At the rev-vdW-DF2 level, an ordered monolayer of the thiol C6H6S (R-SH → RS* + H*, R = phenyl, H* on a surface anion) on bare AlN(10-10) (2.59 molecules per nm², 2 per cell) (remark: not checked against measurements) shows a SAM formation energy per molecule vs the unfunctionalized surface and gas-phase precursor (negative if exothermic) of -3.49 eV and an areal reaction energy ΔE/A (uncoated surface and gas as reference, ΔE < 0 favorable) of -9.1 eV/nm².
According to r2SCAN+rVV10 on rev-vdW-DF2 geometries, an ordered monolayer of the thiol C11H22S (R-SH → RS* + ½ H2, R = undec-10-enyl) on clean (100) facet of TiN (molecules packed at 4.48 per nm², 2 to a cell) (remark: not checked against measurements) has a SAM formation energy per molecule vs the unfunctionalized surface and gas-phase precursor (negative if exothermic) of -2.15 eV and a substrate workfunction (WF) before SAM deposition of 2.78 eV.
At the r2SCAN+rVV10 on rev-vdW-DF2 geometries level, an ordered monolayer of the thiol C11H24OS (R-SH → RS* + ½ H2, R = 11-hydroxyundecyl) on unmodified silver (111) (molecules packed at 5.56 per nm², 2 to a cell) (remark: not checked against measurements; without the metal adatoms that real thiolates bind) shows a SAM formation energy per molecule vs the unfunctionalized surface and gas-phase precursor (negative if exothermic) of -1.80 eV.
According to rev-vdW-DF2, an ordered monolayer of the alkyne C20H38 (R-C≡CH → RCC* + ½ H2, R = octadecyl) on bare Ni(111) (4.81 molecules per nm², 1 per cell) (remark: not checked against measurements) has a SAM formation energy per molecule vs the unfunctionalized surface and gas-phase precursor (negative if exothermic) of -3.27 eV, an areal reaction energy ΔE/A (uncoated surface and gas as reference, ΔE < 0 favorable) of -15.7 eV/nm² and a substrate workfunction (WF) before SAM deposition of 5.38 eV.
At the rev-vdW-DF2 level, an ordered monolayer of the aminosilane C22H49NSi (O-H* + R-SiMe2(NMe2) → O-SiMe2R* + HNMe2, R = octadecyl) on hydroxylated rutile SnO2(110), with 4.7 terminal OH and 4.7 bridging OH per nm² (2.33 molecules per nm², 1 per cell) (remark: not checked against measurements; sensitive to the slab's thickness) shows a SAM formation energy per molecule vs the unfunctionalized surface and gas-phase precursor (negative if exothermic) of -1.96 eV and an areal reaction energy ΔE/A (uncoated surface and gas as reference, ΔE < 0 favorable) of -4.6 eV/nm².
At the rev-vdW-DF2 level, an ordered monolayer of the thiol C10H5F17S (R-SH → RS* + ½ H2, R = 1H,1H,2H,2H-perfluorodecyl) on clean (110) facet of NiAl (molecules packed at 2.47 per nm², 2 to a cell) (remark: not checked against measurements) shows a SAM formation energy per molecule vs the unfunctionalized surface and gas-phase precursor (negative if exothermic) of -1.76 eV, an areal reaction energy ΔE/A (uncoated surface and gas as reference, ΔE < 0 favorable) of -4.3 eV/nm² and a substrate workfunction (WF) before SAM deposition of 4.89 eV.
According to optB88-vdW on rev-vdW-DF2 geometries, an ordered monolayer of the phosphonic acid C12H24F3O3P (R-PO(OH)2 → RPO3H* + ½ H2, R = 12,12,12-trifluorododecyl) on unmodified tantalum (110) (molecules packed at 3.72 per nm², 2 to a cell) (remark: not checked against measurements) has a SAM formation energy per molecule vs the unfunctionalized surface and gas-phase precursor (negative if exothermic) of -4.58 eV.
According to BEEF-vdW on rev-vdW-DF2 geometries, an ordered monolayer of the amine C12H27N (R-NH2 → RNH2*, R = dodecyl) on bare rutile TiO2(110) (3.49 molecules per nm², 2 per cell) (remark: not checked against measurements; sensitive to the slab's thickness) has a SAM formation energy per molecule vs the unfunctionalized surface and gas-phase precursor (negative if exothermic) of -1.34 eV.
At the optB88-vdW on rev-vdW-DF2 geometries level, an ordered monolayer of the phosphonic acid C4H11O3P (R-PO(OH)2 → RPO3H* + ½ H2, R = butyl) on unmodified aluminum (111) (molecules packed at 4.84 per nm², 1 to a cell) (remark: not checked against measurements; a thicker slab binds a little more weakly) shows a SAM formation energy per molecule vs the unfunctionalized surface and gas-phase precursor (negative if exothermic) of -2.98 eV.
At the r2SCAN+rVV10 on rev-vdW-DF2 geometries level, an ordered monolayer of the sulfonic acid C10H5F17O3S (R-SO3H → RSO3* + H*, R = 1H,1H,2H,2H-perfluorodecyl, H* on a surface anion) on clean (100) facet of MgO (molecules packed at 2.84 per nm², 1 to a cell) (remark: not checked against measurements) shows a SAM formation energy per molecule vs the unfunctionalized surface and gas-phase precursor (negative if exothermic) of -3.08 eV.
At the optB88-vdW on rev-vdW-DF2 geometries level, an ordered monolayer of the phosphonic acid C12H27O3P (R-PO(OH)2 → RPO3H* + H*, R = dodecyl, H* on a surface anion) on uncoated hexagonal La2O3 (0001) (molecules packed at 4.99 per nm², 2 to a cell) (remark: not checked against measurements; protons moved, so the layer isn't quite the equation's product; includes a rearrangement of the surface) shows a SAM formation energy per molecule vs the unfunctionalized surface and gas-phase precursor (negative if exothermic) of -3.74 eV.
According to rev-vdW-DF2, an ordered monolayer of the thiol C4H10S (R-SH → RS* + ½ H2, R = butyl) on unmodified copper (110) (molecules packed at 4.46 per nm², 2 to a cell) (remark: not checked against measurements; without the metal adatoms that real thiolates bind; a thicker slab binds a little more weakly) has a SAM formation energy per molecule vs the unfunctionalized surface and gas-phase precursor (negative if exothermic) of -1.79 eV and an areal reaction energy ΔE/A (uncoated surface and gas as reference, ΔE < 0 favorable) of -8.0 eV/nm².